Simulation summary

Compound & System & Functional & Remark & Result \\
\hline
diffusion of tantalum along a Σ7 (321)[$\bar{1}$11] symmetrical tilt grain boundary in face-centered cubic rhodium & - & DFT-PBEsol & the same calculation in r2SCAN missed its lab check & Q ∥ [$\bar{1}$11] (incl. any defect formation) 2.01 eV; Q ∥ [1$\bar{4}$5] (incl. any defect formation) 2.20 eV; minimum activation energy over directions, referenced to bulk diffusion -2.04 eV; segregation-corrected activation energy difference, Q$_{gb}$ + E$_{seg}$ − Q$_{bulk}$ (easiest direction) -2.15 eV \\
H diffusion along the coincidence-site-lattice interface between Mo(110) and Ti(0001) & 15:14 coincidence cell, rotation angle 0.4°, Ti strained by 1.4% and -0.6% & RPBE & the same calculation in r2SCAN missed its lab check; an idealized interface; the defect probably lies lower away from the interface; a lower structure of the clean boundary exists & Q ∥ [$\bar{1}$11] (incl. any defect formation) 0.42 eV; Q ∥ [1$\bar{1}$2] (incl. any defect formation) 0.31 eV; minimum activation energy over directions, referenced to bulk diffusion 0.15 eV; segregation-corrected activation energy difference, Q$_{gb}$ + E$_{seg}$ − Q$_{bulk}$ (easiest direction) -0.89 eV \\
Mg diffusion along the coincidence interface of Cu(111) with Al-terminated α-Al2O3(0001) & matched at 13:4 surface cells, rotated by 13.9°, Al2O3 strained by -4.2% and -4.2% & RPBE & the same calculation in r2SCAN missed its lab check; an idealized interface; metastable, as the host can rebuild around the defect; the cell's two interfaces act on each other across the thin layer & Q ∥ [$\bar{1}$01] (incl. any defect formation) 1.46 eV; Q ∥ [1$\bar{2}$1] (incl. any defect formation) 1.46 eV; minimum activation energy over directions, referenced to bulk diffusion -0.09 eV; segregation-corrected activation energy difference, Q$_{gb}$ + E$_{seg}$ − Q$_{bulk}$ (easiest direction) -2.17 eV \\
Zn diffusion in the Ru bulk & - & DFT-PBEsol & the same calculation in r2SCAN missed its lab check & activation energy of diffusion, E$_a$, with any defect formation energy included 4.98 eV \\
Si diffusion along the coincidence interface of Ru(0001) with Si-terminated 3C-SiC(111) & coincidence-site match of 4:3 surface cells, θ = 30°, SiC strain 1.4%, 1.4% & RPBE & the same calculation in r2SCAN missed its lab check; an idealized interface & Q ∥ [2$\bar{1}$$\bar{1}$0] (incl. any defect formation) 2.88 eV; Q ∥ [01$\bar{1}$0] (incl. any defect formation) 2.88 eV; minimum activation energy over directions, referenced to bulk diffusion -1.13 eV; segregation-corrected activation energy difference, Q$_{gb}$ + E$_{seg}$ − Q$_{bulk}$ (easiest direction) -1.63 eV \\
C diffusion along the coincidence interface of Mo(110) with Si-terminated 3C-SiC(111) & coincidence-site match of 6:5 surface cells, θ = 19.5°, SiC strain 2.3%, 0.2% & DFT-r2SCAN & this method missed its lab check; an idealized interface & Q ∥ [$\bar{1}$11] (incl. any defect formation) 1.21 eV; Q ∥ [1$\bar{1}$2] (incl. any defect formation) 1.71 eV; minimum activation energy over directions, referenced to bulk diffusion -0.11 eV; segregation-corrected activation energy difference, Q$_{gb}$ + E$_{seg}$ − Q$_{bulk}$ (easiest direction) -1.66 eV \\
Si diffusion along the Mo Σ13(431)[$\bar{1}$11] symmetric tilt GB (bcc) & - & DFT-r2SCAN & this method missed its lab check & Q ∥ [$\bar{1}$11] (incl. any defect formation) 1.80 eV; Q ∥ [2$\bar{5}$7] (incl. any defect formation) 3.04 eV; minimum activation energy over directions, referenced to bulk diffusion -2.44 eV; segregation-corrected activation energy difference, Q$_{gb}$ + E$_{seg}$ − Q$_{bulk}$ (easiest direction) -3.20 eV \\
C diffusion along the coherent interface of Rh(111) with Ru(0001) & 1:1 coincidence cell, rotation angle 0°, Ru strained by -0.6% and -0.6% & DFT-r2SCAN & this method missed its lab check; an idealized interface & Q ∥ [$\bar{1}$01] (incl. any defect formation) 1.55 eV; Q ∥ [1$\bar{2}$1] (incl. any defect formation) 1.55 eV; minimum activation energy over directions, referenced to bulk diffusion -0.06 eV; segregation-corrected activation energy difference, Q$_{gb}$ + E$_{seg}$ − Q$_{bulk}$ (easiest direction) -0.13 eV \\
Ge self-diffusion along the Σ9 (221)[1-10] symmetric tilt grain boundary in diamond-cubic Ge & charge 0 & DFT-PBEsol & not checked against measurements & Q ∥ [1$\bar{1}$0] (incl. any defect formation) 2.48 eV; Q ∥ [11$\bar{4}$] (incl. any defect formation) 2.82 eV \\
Cl diffusion along the coincidence-site-lattice interface between Mo(110) and Ru(0001) & 15:16 coincidence cell, rotation angle 24.7°, Ru strained by 3% and 0.9% & DFT-r2SCAN & this method missed its lab check; an idealized interface & Q ∥ [$\bar{1}$11] (incl. any defect formation) 2.95 eV; Q ∥ [1$\bar{1}$2] (incl. any defect formation) 2.95 eV; minimum activation energy over directions, referenced to bulk diffusion -0.12 eV; segregation-corrected activation energy difference, Q$_{gb}$ + E$_{seg}$ − Q$_{bulk}$ (easiest direction) -1.50 eV \\
Cu diffusion along the coincidence interface of Ru(0001) with Ti(0001) & 16:13 coincidence cell, rotation angle 13.9°, Ti strained by 2.2% and 2.2% & DFT-PBEsol & the same calculation in r2SCAN missed its lab check; an idealized interface; metastable, as the host can rebuild around the defect & Q ∥ [2$\bar{1}$$\bar{1}$0] (incl. any defect formation) 1.65 eV; Q ∥ [01$\bar{1}$0] (incl. any defect formation) 1.65 eV; minimum activation energy over directions, referenced to bulk diffusion -3.37 eV; segregation-corrected activation energy difference, Q$_{gb}$ + E$_{seg}$ − Q$_{bulk}$ (easiest direction) -3.98 eV \\
O diffusion along the Σ13 (320)[001] symmetric tilt grain boundary in fcc Cu & - & DFT-r2SCAN & this method missed its lab check & Q ∥ [001] (incl. any defect formation) 0.54 eV; Q ∥ [2$\bar{3}$0] (incl. any defect formation) 1.45 eV; minimum activation energy over directions, referenced to bulk diffusion -0.06 eV; segregation-corrected activation energy difference, Q$_{gb}$ + E$_{seg}$ − Q$_{bulk}$ (easiest direction) -1.19 eV \\
interphase-boundary diffusion of Ge along coincidence-matched Cu(111)/Ta-terminated WC-prototype TaN(0001) & coincidence-site match of 4:3 surface cells, θ = 30°, TaN strain -0.6%, -0.6% & RPBE & the same calculation in r2SCAN missed its lab check; an idealized interface & Q ∥ [$\bar{1}$01] (incl. any defect formation) 0.72 eV; Q ∥ [1$\bar{2}$1] (incl. any defect formation) 0.72 eV \\
Al diffusion along the coincidence interface of Cu(111) with two sheets of 2H-MoS2 & coincidence-site match of 19:12 surface cells, θ = 6.6°, MoS$_2$ strain -0.2%, -0.2% & RPBE+D4 & the same calculation in r2SCAN missed its lab check; an idealized interface & Q ∥ [$\bar{1}$01] (incl. any defect formation) 1.91 eV; Q ∥ [1$\bar{2}$1] (incl. any defect formation) 1.91 eV; minimum activation energy over directions, referenced to bulk diffusion -0.53 eV; segregation-corrected activation energy difference, Q$_{gb}$ + E$_{seg}$ − Q$_{bulk}$ (easiest direction) -0.49 eV \\
Si self-diffusion along the Σ3 (112)[1-10] symmetric tilt grain boundary in diamond-cubic Si & defect charge state 0 & DFT-r2SCAN & not checked against measurements & Q ∥ [1$\bar{1}$0] (incl. any defect formation) 2.85 eV; Q ∥ [11$\bar{1}$] (incl. any defect formation) 3.99 eV \\
volume diffusion of Si in BCC W & - & DFT-r2SCAN & this method missed its lab check & activation energy of diffusion, E$_a$, with any defect formation energy included 5.25 eV \\
B diffusion along the coincidence-site-lattice interface between Rh(111) and Ti(0001) & 16:13 coincidence cell, rotation angle 13.9°, Ti strained by 1.6% and 1.6% & DFT-r2SCAN & this method missed its lab check; an idealized interface; metastable, as the host can rebuild around the defect & Q ∥ [$\bar{1}$01] (incl. any defect formation) 1.56 eV; Q ∥ [1$\bar{2}$1] (incl. any defect formation) 1.56 eV; minimum activation energy over directions, referenced to bulk diffusion -0.61 eV; segregation-corrected activation energy difference, Q$_{gb}$ + E$_{seg}$ − Q$_{bulk}$ (easiest direction) -0.85 eV \\
C diffusion along the coincidence interface of Ru(0001) with two sheets of graphene & matched at 13:16 surface cells, rotated by 13.9°, graphene strained by -1% and -1% & rev-vdW-DF2 & the same calculation in r2SCAN missed its lab check; an idealized interface & Q ∥ [2$\bar{1}$$\bar{1}$0] (incl. any defect formation) 1.12 eV; Q ∥ [01$\bar{1}$0] (incl. any defect formation) 1.12 eV; minimum activation energy over directions, referenced to bulk diffusion -0.34 eV; segregation-corrected activation energy difference, Q$_{gb}$ + E$_{seg}$ − Q$_{bulk}$ (easiest direction) -0.56 eV \\
Cl diffusion along the coincidence interface of Cu(111) with N-terminated wurtzite AlN(000-1) & matched at 13:9 surface cells, rotated by 13.9°, AlN strained by -2.2% and -2.2% & DFT-r2SCAN & this method missed its lab check; an idealized interface; the cell's two interfaces act on each other across the thin layer & Q ∥ [$\bar{1}$01] (incl. any defect formation) 0.72 eV; Q ∥ [1$\bar{2}$1] (incl. any defect formation) 0.72 eV; minimum activation energy over directions, referenced to bulk diffusion -0.72 eV; segregation-corrected activation energy difference, Q$_{gb}$ + E$_{seg}$ − Q$_{bulk}$ (easiest direction) -2.30 eV \\
diffusion of magnesium atoms along the Σ9 coincidence-site-lattice symmetric tilt boundary (221)[1$\bar{1}$0] in fcc aluminum & - & RPBE & the same calculation in r2SCAN missed its lab check & Q ∥ [11$\bar{4}$] (incl. any defect formation) 0.88 eV \\
Ga diffusion along the coincidence interface of Rh(111) with Al-terminated α-Al$_2$O$_3$(0001) & coincidence-site match of 3:1 surface cells, θ = 30°, Al$_2$O$_3$ strain -2.2%, -2.2% & DFT-PBEsol & the same calculation in r2SCAN missed its lab check; an idealized interface; the cell's two interfaces act on each other across the thin layer & Q ∥ [$\bar{1}$01] (incl. any defect formation) 2.09 eV; Q ∥ [1$\bar{2}$1] (incl. any defect formation) 2.09 eV; minimum activation energy over directions, referenced to bulk diffusion -1.62 eV; segregation-corrected activation energy difference, Q$_{gb}$ + E$_{seg}$ − Q$_{bulk}$ (easiest direction) -1.91 eV \\
O diffusion along the coincidence interface of Ir(111) with Ti-terminated TiN(111) & matched at 16:13 surface cells, rotated by 13.9°, TiN strained by 0.8% and 0.8% & RPBE & the same calculation in r2SCAN missed its lab check; an idealized interface; metastable, as the host can rebuild around the defect & Q ∥ [$\bar{1}$01] (incl. any defect formation) 1.43 eV; Q ∥ [1$\bar{2}$1] (incl. any defect formation) 1.43 eV; minimum activation energy over directions, referenced to bulk diffusion -1.20 eV; segregation-corrected activation energy difference, Q$_{gb}$ + E$_{seg}$ − Q$_{bulk}$ (easiest direction) -4.11 eV \\
Cu diffusion in bulk fcc Ir & - & RPBE & the same calculation in r2SCAN missed its lab check & activation energy of diffusion, E$_a$, with any defect formation energy included 3.81 eV \\
diffusion of oxygen atoms along the Σ9 coincidence-site-lattice symmetric tilt boundary (221)[1$\bar{1}$0] in fcc silver & - & RPBE & the same calculation in r2SCAN missed its lab check & Q ∥ [1$\bar{1}$0] (incl. any defect formation) 0.12 eV; Q ∥ [11$\bar{4}$] (incl. any defect formation) 0.72 eV; minimum activation energy over directions, referenced to bulk diffusion -0.24 eV; segregation-corrected activation energy difference, Q$_{gb}$ + E$_{seg}$ − Q$_{bulk}$ (easiest direction) -0.77 eV \\